First-principles data

We ran r2SCAN+rVV10 on wurtzite GaN with Mg on 25% of the cation sites and Sn on 25% of the cation sites (stress-free, one quasi-random Ga24Mg12Sn12N48 cell) (remark: the same calculation in HSE06 missed its lab check) and found that its calculated bandgap energy (counting any defect levels) is 0.9 eV. When antipolar Pbca-Hf<sub>0.5</sub>Zr<sub>0.5</sub>O<sub>2</sub> with 6.25% of the host cations replaced by titanium (stress-free, one quasi-random Hf15Zr15Ti2O64 cell) is calculated with HSE06 on r2SCAN+rVV10 geometries (remark: not checked against measurements), the calculated bandgap energy (counting any defect levels) is 4.7 eV. When Ruddlesden-Popper Sr4Ti3O10 with 1 Al for Ti and 1 Nb for Ti in 2 formula units (lowest arrangement found, stress-free, space group Cmmm) is calculated with DD-PBE0 on r2SCAN+rVV10 geometries (remark: not checked against measurements), the calculated bandgap energy is 3.6 eV. We ran HSE06 on r2SCAN+rVV10 geometries on polar orthorhombic (Pca21) HfO2 with Ce on 6.25% of the cation sites ((001) film at 0% biaxial strain, one quasi-random Hf30Ce2O64 cell, lowest unconstrained path found for polarization reversal in 32 formula units) and found that its calculated bandgap energy (at the transition state) is 4.0 eV. When perovskite SrTiO3 with 3 Ba for Sr in 4 formula units (lowest arrangement found, (001) film clamped to the lattice of SrMoO3, space group Pm) is calculated with DD-PBE0 on r2SCAN+rVV10 geometries (remark: not checked against measurements; for one orientation of the dopants), the calculated bandgap energy is 3.6 eV. We ran HSE06 on r2SCAN+rVV10 geometries on a 4-layer stack of H-MoTe2 in AbA CaC AbA BaB stacking (sites lettered from the bottom, anions in capitals) (remark: not checked against measurements) and found that its calculated bandgap energy is 1.3 eV. When polar orthorhombic (Pca2_1) HfO<sub>2</sub>, Y on 6.25% of cation sites, Sc on 6.25% of cation sites, compensating O vacancies on 3.12% of O sites (stress-free, one quasi-random Hf28Y2Sc2O62 cell) is calculated with HSE06 (remark: not checked against measurements), the calculated bandgap energy (counting any defect levels) is 5.3 eV. We ran HSE06 on r2SCAN+rVV10 geometries on an antiparallel-stacked SnSe<sub>2</sub> bilayer in the AbC AcB configuration (sites lettered from the bottom, anions in capitals) (remark: not checked against measurements) and found that its calculated bandgap energy is 1.3 eV. When perovskite-type SrTiO<sub>3</sub> ((110) film at 0% biaxial strain, space group R3c) is calculated with HSE06 on r2SCAN+rVV10 geometries (remark: not checked against measurements; its symmetry isn't settled), the calculated bandgap energy is 3.5 eV. We ran HSE06 on r2SCAN+rVV10 geometries on wurtzite GaN co-doped with Mg (12.5% of cation sites) and Ti (12.5% of cation sites) (stress-free, one quasi-random Ga36Mg6Ti6N48 cell, uniform polarization reversal through the layered hexagonal structure) and found that its calculated bandgap energy (at the transition state) is 2.6 eV. We ran r2SCAN on HfO<sub>2</sub> in the orthorhombic Pbcn structure with 12.5% Ti substitution on the cation sublattice (stress-free, one quasi-random Hf28Ti4O64 cell) (remark: not checked against measurements) and found that its calculated bandgap energy (counting any defect levels) is 3.7 eV. When wurtzite-type ZnO with strontium substituted on 25% of the cation sites (stress-free, one quasi-random Zn36Sr12O48 cell) is calculated with HSE06 (remark: this method missed its lab check), the calculated bandgap energy (counting any defect levels) is 3.0 eV. We ran HSE06 on r2SCAN+rVV10 geometries on Pca2₁ Hf<sub>0.5</sub>Zr<sub>0.5</sub>O<sub>2</sub> with 6.25% Ge on the cation sites ((001) film at -1% biaxial strain, one quasi-random Hf15Zr15Ge2O64 cell, uniform polarization reversal through the tetragonal structure) and found that its calculated bandgap energy (at the transition state) is 5.7 eV. We ran HSE06 on r2SCAN+rVV10 geometries on P42/nmc tetragonal ZrO<sub>2</sub>, Ba on 6.25% of cation sites, compensating O vacancies on 3.12% of O sites (clamped to the polar phase's (001) plane at -2% biaxial strain, in its own lowest orientation, one quasi-random Zr30Ba2O62 cell) (remark: not checked against measurements; the tetragonal cell is distorted, and is tetragonal only on average) and found that its calculated bandgap energy (counting any defect levels) is 5.3 eV. When baddeleyite-type (P21/c) ZrO<sub>2</sub> with Si substituting 3.12% of the cations and uncompensated vacancies on 1.56% of the O sites (stress-free, one quasi-random Zr31SiO63 cell) is calculated with HSE06 (remark: not checked against measurements), the calculated bandgap energy (counting any defect levels) is 2.0 eV. We ran r2SCAN+rVV10 on vacancy-compensated Sc-doped Pca2₁ Hf<sub>0.5</sub>Zr<sub>0.5</sub>O<sub>2</sub>, Sc on 6.25% of cation sites and vacancies on 1.56% of O sites ((001) film at 0% biaxial strain, one quasi-random Hf15Zr15Sc2O63 cell) (remark: not checked against measurements) and found that its calculated bandgap energy (counting any defect levels) is 3.9 eV. We ran r2SCAN+rVV10 on wurtzite-type Al<sub>0.67</sub>Sc<sub>0.33</sub>N with gallium substituted on 8.33% of the cation sites (stress-free, one quasi-random Al28Sc16Ga4N48 cell) (remark: the same calculation in HSE06 missed its lab check) and found that its calculated bandgap energy (counting any defect levels) is 3.7 eV. We ran r2SCAN on zb-Al<sub>0.83</sub>Sc<sub>0.17</sub>N:Lu with Lu on 12.5% of cation sites (stress-free, one quasi-random Al34Sc8Lu6N48 cell) (remark: the same calculation in HSE06 missed its lab check) and found that its calculated bandgap energy (counting any defect levels) is 3.3 eV. We ran HSE06 on r2SCAN+rVV10 geometries on rutile TiO2 with 2 Sc for Ti and 1 W for Ti in 8 formula units (lowest arrangement found, stress-free, space group Imm2) (remark: not checked against measurements) and found that its calculated bandgap energy is 3.4 eV. When rutile TiO<sub>2</sub> ((110) film at -3% biaxial strain, space group Imma) is calculated with r2SCAN+rVV10 (remark: not checked against measurements; functionals give different space groups), the calculated bandgap energy is 2.4 eV. We ran HSE06 on r2SCAN+rVV10 geometries on wurtzite-type AlN with lutetium substituted on 33.3% of the cation sites ((0001) film at -3% biaxial strain, one quasi-random Al32Lu16N48 cell, lowest unconstrained path found for polarization reversal in 48 formula units) and found that its calculated bandgap energy (at the transition state) is 3.9 eV. When the antipolar Pbca phase of Hf<sub>0.5</sub>Zr<sub>0.5</sub>O<sub>2</sub> with 6.25% of the cations replaced by Al, another 6.25% by Sc and 3.12% of the O atoms removed for charge compensation (stress-free, one quasi-random Hf14Zr14Al2Sc2O62 cell) is calculated with HSE06 on r2SCAN+rVV10 geometries (remark: not checked against measurements), the calculated bandgap energy (counting any defect levels) is 5.3 eV. When wurtzite-type AlN with boron substituted on 8.33% of the cation sites ((0001) film at +1% biaxial strain, one quasi-random Al44B4N48 cell) is calculated with HSE06 on r2SCAN+rVV10 geometries (remark: this method missed its lab check), the calculated bandgap energy (counting any defect levels) is 5.5 eV. When tetragonal (P42/nmc) ZrO2 with Lu on 6.25% of the cation sites and compensating vacancies on 1.56% of the O sites (clamped to the polar phase's (001) plane at -2% biaxial strain, in its own lowest orientation, one quasi-random Zr30Lu2O63 cell) is calculated with HSE06 on r2SCAN+rVV10 geometries (remark: not checked against measurements), the calculated bandgap energy (counting any defect levels) is 5.5 eV. We ran HSE06 on r2SCAN+rVV10 geometries on polar orthorhombic (Pca21) ZrO<sub>2</sub> with Sc on 3.12% of the cation sites and Nb on 3.12% of the cation sites (stress-free, one quasi-random Zr30ScNbO64 cell, uniform polarization reversal with oxygen crossing the cation planes, through Pbcm) and found that its calculated bandgap energy (at the transition state) is 4.8 eV. When wurtzite GaN co-doped with Mg (8.33% of cation sites) and Zr (8.33% of cation sites) (stress-free, one quasi-random Ga40Mg4Zr4N48 cell) is calculated with HSE06 (remark: this method missed its lab check), the calculated bandgap energy (counting any defect levels) is 3.1 eV. We ran HSE06 on r2SCAN+rVV10 geometries on monoclinic (P21/c) HfO2 with Lu on 12.5% of the cation sites and Nb on 12.5% of the cation sites (stress-free, one quasi-random Hf24Lu4Nb4O64 cell) (remark: not checked against measurements) and found that its calculated bandgap energy (counting any defect levels) is 4.3 eV. When perovskite-phase CaTiO<sub>3</sub> with La occupying 4 of the Ca sites and Ga occupying 4 of the Ti sites in 8 formula units (one quasi-random cell, stress-free, space group P1) is calculated with PBEsol (remark: not checked against measurements), the calculated bandgap energy is 2.7 eV. When wurtzite AlN with Sr on 8.33% of the cation sites and Hf on 8.33% of the cation sites (stress-free, one quasi-random Al40Sr4Hf4N48 cell) is calculated with r2SCAN (remark: the same calculation in HSE06 missed its lab check), the calculated bandgap energy (counting any defect levels) is 2.8 eV. We ran r2SCAN+rVV10 on antipolar Pbca-HfO<sub>2</sub> with 25% of the host cations replaced by tin (stress-free, one quasi-random Hf24Sn8O64 cell) (remark: not checked against measurements) and found that its calculated bandgap energy (counting any defect levels) is 3.9 eV. When polar orthorhombic (Pca21) ZrO<sub>2</sub> ((011) film at +3% biaxial strain) is calculated with PBEsol (remark: not checked against measurements), the calculated bandgap energy is 3.8 eV. We ran LDA on a (111) superlattice of perovskite SrTiO3 and CaZrO3 (1 and 1 cation planes in turn, stress-free, space group Pc) (remark: not checked against measurements) and found that its calculated bandgap energy is 3.0 eV.